According to PBEsol, InGa3O6 (Cm) (at 4.5 GPa) has a volume of 10.7 Å3/atom.

At the PBEsol level, Al1 N5 Sc2 Y2 (No. 160) shows a volume of 11.8 Å3/atom.

At the PBE+D3(BJ) level, S5 Se3 W4 (No. 156) ((0001) biaxial strain, ε = -1%) shows a volume of 18.0 Å3/atom.

According to PBE, Cs2 O1 S3 Y2 (No. 6) has a volume of 27.5 Å3/atom.